Simulation summary

Si(111) with an overlayer of SiO2, Si atom (bonded to 4 O at 1.60 to 1.63 Å; 3.7 Å from the defect's centre; 1.7 Å into the amorphous SiO2 from the interface) at interstitial H (charge 0; spin moment 1 μB; 2.0 Å into the amorphous SiO2 from the interface) in a stack by PBEsol ΔSCF on HSE06 geometries (remark: atoms' shifts narrowly missed their lab check; one small model of the interface; a bond of the stack has broken; the frozen core made Si's shifts 12% too large in test molecules) -> ΔEB^initial(Si 2p) vs. the same atom without the defect 0.01 eV, final-state component of the Si 2p CLS vs. the same atom in the defect-free cell -0.01 eV